Computed values

crystal & space group & case & theory & remark & result \\
\hline
molybdenum silicide MoSi$_2$ & I4/mmm & native molybdenum interstitial, lowest-energy non-dumbbell interstitial found, in an open site & r2SCAN + dilute-defect thermodynamics & not checked against measurements; may not be converged with the cell's size & effective (Arrhenius) formation energy at 300 °C (stoichiometric crystal) 10.11 eV; effective (Arrhenius) formation energy at 300 °C (0.2 at.% excess Mo) 6.57 eV; effective (Arrhenius) formation energy at 300 °C (0.2 at.% excess Si) 12.50 eV \\
amorphous oxide with a metal composition of In:Ga:Zn = 1:4:1 & - & Ga atom (neighbours O at 1.82, 1.84, 1.96, 2.07 and 2.26 Å; nearest metal Zn at 2.97 Å; 2.34 Å from the defect) at interstitial H (charge +1; as a hydroxyl; nearest metals Ga at 2.3 Å, Zn at 2.4 Å, Zn at 2.4 Å, Ga at 2.7 Å and Ga at 3.0 Å) & r2SCAN ΔSCF & not checked against measurements; a learned potential made the glass; without the cell's charged background, about 0.2 eV higher per unit of positive charge & core-level Ga 2p binding-energy shift (relative to its element's mean in the defect-free film) 0.36 eV \\